PET-OMAD-S (machine-learned potential) run on In3 Ni3 Rh3 Sc1 Y2 (space group Imm2), -0.5% biaxial strain in the (010) plane finished: volume = 16.5 Å³/atom
DFT-r2SCAN run on F6 Rb1 Rh1 Sr1 (space group P312) finished: density = 4.168 g/cm³, mean distance to the nearest neighbour = 2.123 Å, lattice constant a = 5.967 Å, lattice constant c = 5.039 Å, mean distance from the Rb site to its 6 nearest neighbours = 2.623 Å
GAM run on BaSr2Y4O9 (space group R3) (remark: doubtful: it includes the strain energy of another functional's geometry) finished: energy of formation = -2.81 eV/atom
B1WC run on Te2 W1 (space group R3m) finished: computed smallest direct gap = 1.853 eV
HSE12s run on Au1 Zr7 (space group P4/mmm), on the lattice of Nb7Au finished: computed band gap = 0.00 eV
r2SCAN+D3(BJ) run on Cd3 Mg2 O6 Zn1 (space group C2) finished: computed band gap = 1.35 eV
OFR2 run on Mo3 S7 Sn1 Te1 (space group P3m1), -0.5% uniaxial strain along [1-100] finished: density of states within about 0.4 eV of the Fermi level = 0.086 states/eV per atom
DFT-HSE06 run on Al2 Co1 Cu1 (space group Imm2) (remark: without LO-TO splitting) finished: top optical phonon = 394 cm-1